Rb2TiF6 (Fm-3m) was studied in PET-MAD-S 1.6 (machine-learned potential), where its volume equals 17 Å³ per atom.
As measured, unstrained SiC (3C, F-43m) has a smallest direct gap of 6.0 eV (298 K). Within evGW0@r2SCAN, 2H-SiC (P63mc) (+1.2% uniaxial strain along [1-100]) is found to have a calculated smallest direct gap of 5.154 eV.
Within r2SCAN+D3(BJ)-ATM, MgZnSb2O7 (C2) is found to have a mean electronic relative permittivity of 3.458 and a long-wavelength refractive index (mean over directions) of 1.859.
Within HSEsol, Ag2Sn3 (P-3m1) (remark: without LO-TO splitting) is found to have a highest zone-center phonon of 125 cm⁻¹.
Within mBJ, CsNaPdH2 (I4mm) is found to have a hole mass (harmonic mean over directions) of 0.921 m_e.
cubic TiPtSi (F-43m) was studied in PET-OMAD-S (machine-learned potential), where its volume equals 17 Å³ per atom.
Within HSE06 hybrid DFT, Mg3SnS4 (P4/mmm) (remark: without LO-TO splitting) is found to have a highest zone-center phonon of 318 cm⁻¹.
Within BEEF-vdW, orthorhombic Na2HgBi (Cmcm) (remark: doubtful: it relaxed to a cell whose proportions differ from the given one's by over 8%) is found to have a volume of 31 Å³ per atom.